Calculated properties

Crystal  System  Theory  Remark  Result
non-crystalline SiO$_{2}$ with an areal fluorine density of 4.1 atoms nm⁻²  (1-ethyl-1,4-cyclohexadiene)(ethylbenzene)ruthenium adsorbed, 1.45 nm² surface unit cell  transition-state theory on optB88-vdW//r2SCAN+rVV10  not checked against measurements; crowded by its periodic images; one patch of a glass that a learned potential made; the slab has a lower form  Arrhenius E$_{des}$ for intact molecular desorption at 250 °C 1.03 eV; log10 of the molecular desorption rate constant in s⁻¹ at 150 °C 5.9; log10 of the molecular desorption rate constant in s⁻¹ at 250 °C 8.3; log10 of the molecular desorption rate constant in s⁻¹ at 350 °C 9.8; log10 of the molecular desorption rate constant in s⁻¹ at 450 °C 10.9
amorphous HfO2 with 6.7 OH per nm²  tris(methylcyclopentadienyl)yttrium adsorbed, 1.19 nm² cell  transition-state theory on r2SCAN+rVV10  not checked against measurements; crowded by its periodic images; one patch of a glass that a learned potential made  Arrhenius E$_{des}$ for intact molecular desorption at 250 °C 1.53 eV; log10 of the prefactor of molecular desorption in s⁻¹ at 250 °C 19.7; log10 of the molecular desorption rate constant in s⁻¹ at 150 °C 1.4; log10 of the molecular desorption rate constant in s⁻¹ at 250 °C 5.0; log10 of the molecular desorption rate constant in s⁻¹ at 350 °C 7.3; log10 of the molecular desorption rate constant in s⁻¹ at 450 °C 9.0
bare tungsten(110)  (cyclopentadienyl)tris(dimethylamido)hafnium adsorbed on a full inhibitor layer of (dimethylamino)dimethyl(octyl)silane (bound by SiMe2(nOct)(NMe2) → SiC11H26N* + CH3*; 1.3 per nm²), less one molecule per cell,, 1.48 nm² surface unit cell  transition-state theory on r2SCAN+rVV10  not checked against measurements; the inhibitors move aside, over an unknown barrier; with estimated vibrations  Arrhenius E$_{des}$ for intact molecular desorption at 250 °C 2.22 eV; log10 of the prefactor of molecular desorption in s⁻¹ at 250 °C 24.0; log10 of the molecular desorption rate constant in s⁻¹ at 150 °C -2.4; log10 of the molecular desorption rate constant in s⁻¹ at 250 °C 2.7; log10 of the molecular desorption rate constant in s⁻¹ at 350 °C 6.1
clean TiN (100) facet  Mo(CO)6 adsorbed on a full inhibitor layer of 2,2,6,6-tetramethyl-3,5-heptanedione (enol) (bound by Hthd → C11H19O2* + ½ H2; 1.7 per nm²), less one molecule per cell,, 1.78 nm² surface unit cell  transition-state theory on optB88-vdW//r2SCAN+rVV10  not checked against measurements; its electronic state is in doubt; with estimated vibrations  Arrhenius E$_{des}$ for intact molecular desorption at 250 °C 1.45 eV; log10 of the molecular desorption rate constant in s⁻¹ at 150 °C 1.6; log10 of the molecular desorption rate constant in s⁻¹ at 250 °C 4.9; log10 of the molecular desorption rate constant in s⁻¹ at 350 °C 7.1
bare ruthenium(0001)  HfCl4 adsorbed on a full inhibitor layer of (dimethylamino)dimethyl(octyl)silane (bound by SiMe2(nOct)(NMe2) → SiC12H28N* + ½ H2; 1.9 per nm²), less one molecule per cell,, 1.57 nm² surface unit cell  transition-state theory on r2SCAN+rVV10  not checked against measurements; it binds more strongly between the inhibitors; the reference layer relaxed to a lower form; with estimated vibrations  Arrhenius E$_{des}$ for intact molecular desorption at 250 °C 0.39 eV; log10 of the prefactor of molecular desorption in s⁻¹ at 250 °C 16.5; log10 of the molecular desorption rate constant in s⁻¹ at 150 °C 11.8; log10 of the molecular desorption rate constant in s⁻¹ at 250 °C 12.8